formula	symmetry	system	method	result
Pb4SnSeTe4	I4mm	neutral Pb vacancy (site 4 of 4), cell size N_atoms = 30	HSE06 hybrid DFT	calculated largest gap near E_F 0.817 eV; calculated E_LUMO − E_HOMO 0.000 eV
RbAgO2	Cmcm	N-for-O substitution, sublattice concentration 1/16	HSEsol	calculated largest gap near E_F 2.832 eV; calculated E_LUMO − E_HOMO 2.832 eV; net μ_spin per cell 1 Bohr magnetons; highest spin magnetic moment among all atomic sites 0.806 Bohr magnetons